Computed values

| crystal | symmetry | case | method | remark | result |
|---|---|---|---|---|---|
| Sb2Te3 | - | struck Te lattice atom, tetradymite structure, bonded to 6 Sb, 140-atom cell at 0 K, at r2SCAN+rVV10's lattice, kicked along [0.07 -1 0.93 0.13], 47° from pointing at a bonded neighbour, on a line that passes 1.9 Å from the Te atom 4.0 Å ahead, one trajectory after a recoil of 13.1 eV | r2SCAN meta-GGA | not checked against measurements | stored energy E_stored of the displacement damage after structural relaxation 4.33 eV |
| ligand-exchange intermediate for InH(CH3)2(g) + BH3(g) → InH2(CH3)(g) + BH2CH3(g) | - | singlet, with both the old and the new bonds | r2SCAN-D4//ωB97X-D3(BJ) | not checked against measurements | enthalpy relative to the separated reactants at 298 K -129.0 kJ mol⁻¹ |
| reaction Rh(acac)(cod)* → Rh(CH3C(O)CHC(CH2)O)(cod)* + H* on Rh(111) precovered with 5.1 O per nm² | - | 1.57 nm² cell, acac: acetylacetonate, cod: 1,5-cyclooctadiene | RPBE//rev-vdW-DF2 | - | ΔE_a,app (covered − clean), with gas-phase reference states 1.06 eV |
| bare InP(110) | - | surface In atom (bonded to H and 3 P; 0.1 Å below the adsorbate-free surface's top heavy atom) beside the adsorbed product of the step H2 → H* + H* (H2 dissociates at a bond to H), coverage 0.68 per nm² | r2SCAN ΔSCF on r2SCAN+rVV10 geometries | its lab check passed, but had no case like this; the product may have lower forms | indium 3d5/2 core-electron binding energy shift (ΔCEBE) from the same level in the substrate -0.20 eV; initial-state contribution to the In 3d5/2 core-level shift relative to the substrate peak -0.49 eV; In 3d5/2 final-state shift vs. the substrate line 0.29 eV |
| bilayer of GaSe-type GaInS2 (S-In-Ga-S from the bottom) on GaSe in AbbA BccB stacking | - | sites lettered from the bottom, anions in capitals, strained to a common lattice | optB86b-vdW | not checked against measurements | VBM relative to the vacuum level above -5.622 eV; conduction-band minimum (CBM) measured from the upper-surface vacuum level -4.508 eV |
| amorphous Ga-Zn oxide (Ga:Zn = 1:1) | - | Ga atom (with a share of the trapped electrons; neighbours O at 1.86, 1.93 and 2.02 Å; nearest metal Zn at 2.50 Å; 3.48 Å from the defect) at interstitial H (charge -1; as a hydroxyl; nearest metals Zn at 2.4 Å, Zn at 2.4 Å, Zn at 2.6 Å, Zn at 2.7 Å and Zn at 3.2 Å) | LAK ΔSCF on r2SCAN geometries | not checked against measurements; a learned potential made the glass; metals trap two of the electrons; includes a lasting rearrangement of the glass; without the cell's charged background, about 0.2 eV higher per unit of positive charge | XPS chemical shift ΔE_b of the Ga 2p level relative to its mean in the defect-free film -0.93 eV |
| single Co adatom on Cu(100) with Ta in a quarter of its top layer | - | - | RPBE | the same calculation in r2SCAN+rVV10 missed its lab check on metal adatoms; a lower site may have been missed; the adatom is metastable, as it's lower once it enters or rearranges the surface; the adatom is partly embedded, or the surface buckles under it; the added element's arrangement is assumed | adatom adsorption energy, E_ads = E(slab+atom) − E(slab) − E(atom) -4.470 eV |
| hexafluoroacetylacetone (enol) adsorbed on fluorinated bixbyite In2O3(111), with 3.4 bridging F per nm² | - | coverage 0.56 per nm², intact | RPBE-D3//r2SCAN+rVV10 | not checked against measurements; at best metastable, as a reacted form is lower in r2SCAN+rVV10; a bond of the surface opens | adsorption energy, defined as E(adsorbate/surface) − E(surface) − E(free adsorbate) -0.48 eV |
| 4H-SiC | - | pair made of the C self-interstitial and a substitutional Sc impurity at the Si site, on the quasi-cubic site of Si, net spin 1 μB at charge 0 and 0 μB at charge -1, in a metastable form at charge -1 | r2SCAN meta-GGA | from an extrapolated curve; such barriers missed their lab check, and real ones can be far lower | classical h⁺ capture barrier (CCD curve crossing, q_initial = -1) 0.77 eV |
| o-Hf0.5Zr0.5O2(100) on a-SiO2 | - | Zr atom (bonded to 6 O at 2.09 to 2.44 Å and 1 Cl at 2.45 Å; bonded to the added Cl; 1.8 Å into the orthorhombic Hf0.5Zr0.5O2 from the interface) at an O vacancy with added Cl (charge -1; 0.6 Å into the orthorhombic Hf0.5Zr0.5O2 from the interface) in a stack | r2SCAN ΔSCF on HSE06 geometries | atoms' shifts narrowly missed their lab check; one small model of the interface; the alloy is an ordered stand-in | Zr 3d XPS shift relative to the mean line of pristine orthorhombic Hf0.5Zr0.5O2 -2.34 eV |
| a-InGaZnO (In:Ga:Zn = 3:2:1) | - | O atom (neighbours Zn at 2.09 Å (which has 4 O), In at 2.10 Å (7 O), In at 2.13 Å (5 O), In at 2.14 Å (6 O); 3.76 Å from the defect) at interstitial H (charge -1; as H on metal; nearest metals Zn at 1.7 Å, Zn at 1.8 Å, Ga at 3.1 Å, Zn at 3.1 Å and Ga at 3.2 Å) | r2SCAN meta-GGA | such values missed their lab check; a learned potential made the glass; usually not the lowest form at this charge | ¹⁷O NMR quadrupolar coupling parameter C_Q 2.70 MHz; asymmetry parameter η of the electric field gradient tensor 0.79 |
| hexagonal ZnO (P63mc) in which Mo substitutes for 1.39% of the Zn (dopant concentration 5.9×10²⁰ cm⁻³) | - | periodic array of neutral dopants, at the undoped r2SCAN lattice, site symmetry 3m, no spin-orbit coupling | TASK on r2SCAN geometries | not checked against measurements; the Fermi level is uncertain | E_F − E_CBM 1.127 eV |
| C on O's site near the interface of amorphous SiO2 on amorphous InGaZnO4 | - | 1.7 Å into the amorphous InGaZnO4 from interface 1 | TASK | one site in one model; one charge is only metastable; the glass itself may hold the carrier; includes a wider rearrangement of the stack; an unsure charge correction; the same calculation in HSE06 missed its lab check | Fermi level above the amorphous InGaZnO4 VBM at which charge states +4 and +3 have equal formation energy 2.76 eV |
| Ge interstitial in a-W36Si14N50 | - | relaxed from the largest voids, mean over sites | r2SCAN meta-GGA | a learned potential made the glass | Bader charge of Ge at the saddle point of the lowest-barrier hop 0.45 e; Bader atomic volume of Ge at the saddle point of the lowest-barrier jump 16.9 Å^3; on-site magnetic moment of germanium at the saddle point of the lowest-activation-energy hop 0 μB; nearest-neighbor distance of Ge at the saddle point of the lowest-barrier hop 2.03 angstrom |
| ordered Hf0.5Zr0.5O2 | Pc, No. 7 | pair made of a substitutional Y impurity at the Zr site and a substitutional N impurity at the O site, polar orthorhombic phase, Hf and Zr in alternate (001) planes, charge +1, spin 1/2, on the O site with 2 Hf and 1 Zr at a mean 2.11 Å, about C1 symmetry, nucleus: Zr with 7 O at 1.99 to 2.26 Å, 2.99 Å from the atom with the most spin | DD-PBE0 on HSE06 geometries | the isotropic part lacks core polarization | Zr-91 spin-dipolar hyperfine constant A_dip (A∥ = A_iso + 2A_dip) -1.39 MHz |
| vanadium nitride VN | P-6m2, No. 187 | F at a vacancy trap on the V sublattice, F next to 2 V and 4 N | r2SCAN meta-GGA | - | minimum F-V distance 1.85 angstrom; minimum F-N distance 2.15 angstrom; F offset from the closest perfect-lattice V position (a vacancy) 1.17 angstrom |
| SiI2N(CH3)2/C54-TiSi2(131) (Si/Ti-terminated, axis convention a < b < c) | - | - | rev-vdW-DF2 | an adsorbate has partly split; some starts fell apart, so it may be short-lived | adsorbate net charge from Bader charge analysis -0.71 e; ΔΦ_ads at an area of 1.11 nm² per adsorbate 0.13 eV; largest harmonic frequency of the adsorbed species 3048 1/cm |
| wurtzite AlN | - | pair made of the N self-interstitial and a substitutional Y impurity at the Al site, charge -1, Cs symmetry, local vibrational mode: the 2nd highest of 2, mainly a stretch of Al-N | PBEsol at r2SCAN's lattice | may lie within the host's longitudinal optical band | vibrational frequency in the harmonic approximation 895 1/cm |
| Si0.5Ge0.5(100)-2×1 with one Cl saturating the dangling bond of each dimer atom | - | etch step (*Si)SiCl3 → *SiCl + SiCl2(g) (SiCl2 leaving; once the site has reacted with 2 HCl), at the Si that starts bonded to Cl at 2.04, Cl at 2.04, Cl at 2.04 and Si at 2.38 Å, whose 2.04 Å bond breaks, whose 2.38 Å bond breaks, 1.22 nm² cell | r2SCAN+rVV10 | includes the strain of a crowded layer; one random arrangement of the alloy | ZPE correction to the activation barrier -0.04 eV |
| ordered In0.5Ga0.5As | - | struck As lattice atom, CuAu-ordered zinc blende structure, bonded to 2 Ga and 2 In, 144-atom cell at 0 K, kicked about 3° off [-1-1-1], 2° from pointing at a bonded neighbour, on a line that passes 0.1 Å from the In atom 2.6 Å ahead, one trajectory after a recoil of 11.9 eV | HSE06 on r2SCAN geometries | not checked against measurements | trajectory's peak potential energy above that of the defect-free crystal 9.95 eV |
| single Sb-for-Ni substitution in the top atomic plane of a ferromagnetic Ni(111) slab | - | - | RPBE on rescaled rev-vdW-DF2 geometries | the same calculation in rev-vdW-DF2 missed its lab check on pure metals | incorporation energy of Sb in place of Ni (Sb supplied by gaseous SbH3 minus 3/2 H2, removed atom added to the ferromagnetic Ni crystal) -2.60 eV; E_segr from a like site at 4.0 Å depth to this site (negative if exothermic) -1.62 eV |
| protonolysis reaction TiH2I2(g) + H2(g) → TiH3I(g) + HI(g) | - | - | ωB97M-V//ωB97X-D3(BJ) | this method missed its lab check on transition metals' reaction enthalpies | enthalpy change from reactants to products at 298 K 172.7 kJ mol⁻¹; Δ_rG(100 °C, 1 bar) 164.2 kJ mol⁻¹; Δ_rG(200 °C, 1 bar) 161.8 kJ mol⁻¹; Δ_rG(300 °C, 1 bar) 159.5 kJ mol⁻¹; Δ_rG(400 °C, 1 bar) 157.2 kJ mol⁻¹ |
| (101) α-cristobalite SiO2 bearing 4.9 NH2 groups per nm² | - | etch step (*O)SiF3 + Cl2(g) → *OCl + SiClF3(g) (Cl2 breaking the last Si-O back bond; once the site has reacted with 2 HF), 1.63 nm² cell | r2SCAN+rVV10 | the surface is metastable, as it has a lower form | vibrational zero-point correction to ΔE‡ with respect to the pre-reaction adsorption complex -0.02 eV; ΔE_ZPE of the transition state vs. separated reactants 0.01 eV; change in zero-point energy upon adsorption, before reaction 0.02 eV; change in zero-point energy from isolated reactants to isolated products -0.02 eV |
| an N vacancy near the interface of Si3N4 on the polar faces of GaN | - | 3.7 Å into the amorphous Si3N4 from interface 2, the N face, (000-1), of GaN against Si3N4, at a site bonded to 3 Si | HSE06 hybrid DFT | one site in one model; the carrier is trapped on other atoms nearby | total spin magnetic moment (q = 0) 1 μB; nearest Si–Si spacing across the vacancy for q = 0 2.25 angstrom; maximum on-site spin moment from Hirshfeld partitioning, on N, charge state 0 0.65 μB |
| reaction MoO2Cl2(OH2)(g) → MoO2Cl2(g) + H2O(g) | - | - | CCSD(T)//ωB97X-D3(BJ) | not checked against measurements; some of this molecule's thresholds have a large triples correction | 0 K bond dissociation energy 0.37 eV |
| P-3m1 hexagonal La2O3 (0001) film, free-standing, 6 cation layers | - | indexed on a 3.9 × 3.9 × 6.1 Å cell, 2×2 cell, bare, doped with 1 Sc for La per 53 Å² cell, dopants in the outermost cation layer | r2SCAN+rVV10 | not checked against measurements; includes a lasting rearrangement of the host | solution energy (taking up bixbyite Sc2O3 and giving off hexagonal La2O3) 1.353 eV per Sc; change in vacuum-level offset upon doping (face nearer the dopants minus far face) -1.62 eV |
| B1-phase GaN with Zn occupying 25% and W occupying 8.33% of cation sites | - | stress-free, one quasi-random Ga32Zn12W4N48 cell | r2SCAN+rVV10 | not checked against measurements | a lattice parameter 4.266 angstrom |
| Ge vacancy near the GeO2/Ge(001) interface | - | 5.1 Å into the Ge from interface 1, at a site bonded to 4 Ge | TASK | one site in one model; one charge is only metastable; a nearby site is lower; a lower state of another sort isn't counted; not converged with the cell's size; the same calculation in HSE06 missed its lab check | E(-3/-4) − E_V, with E_V of Ge 1.01 eV |
| Al/H co-substituted polar orthorhombic Hf0.5Zr0.5O2, Al at 3.12% of the cation sublattice and H at 1.56% of the anion sublattice | - | stress-free, one quasi-random Zr16Hf15AlO63H cell, uniform polarization reversal through the tetragonal structure | DFT-LDA | not checked against measurements | polarization reversal barrier 51.1 meV per formula unit; energy of the switched state relative to the initial state, with the dopant sites unchanged 15.1 meV per formula unit; half of the polarisation reversal 2P_s along the c-axis 54.9 μC/cm2 |
| anatase TiO2 | - | pair made of a substitutional N impurity at the O site and a substitutional Al impurity at the Ti site, charge +4, C1 symmetry, local vibrational mode: the 3rd highest of 4 | r2SCAN meta-GGA | the structure may be metastable in r2SCAN; may lie within the host's longitudinal optical band | fractional contribution to the kinetic energy of the mode from one oxygen atom located 1.27 Å from the defect nitrogen 0.39; fractional contribution to the kinetic energy of the mode from one oxygen atom located 1.26 Å from the defect nitrogen 0.37; fractional contribution of the defect's nitrogen atom to the kinetic energy of the mode 0.11; fractional contribution to the mode kinetic energy from an O atom in the neighbourhood of the defect 0.05 |
| O vacancy with added 2 H near the interface of La-doped HfO2/SiO2 on Si(001) | - | 0.2 Å into the amorphous HfO2 from interface 2, the first interface of SiO2 with HfO2 | HSE06 hybrid DFT | one site in one model; this method missed its lab check | E(+2/0) − E_V, with E_V of Si 0.96 eV |
| amorphous MgSiO3 | - | reaction Mg-O + H2 → Mg-H + H-O of one molecule with one Mg-O bond, at one 2.03 Å bond picked as typical, with the attacked Mg bonded to 5 O, and the leaving O to 1 Si and 2 Mg at angles of 121° and 124° to the bond, before the molecule comes | r2SCAN+rVV10 | a learned potential made the glass | Bader atomic charge Q of the attacked magnesium centre 1.70 e; partial charge (Bader) on the leaving O -1.64 e |